DFT results

α-AlF3 in R-3c, Bi on Al's site; DFT (r2SCAN); distance between Bi and its nearest neighbor F in the +2 charge state 2.00 Å; displacement of Bi from the lattice site in charge state +2 0.01 Å; distance between Bi and its nearest neighbor F in the 0 charge state 2.20 Å; displacement of Bi from the lattice site in charge state 0 0.04 Å; distance between Bi and its nearest neighbor F in the -1 charge state 2.25 Å; displacement of Bi from the lattice site in charge state -1 0.15 Å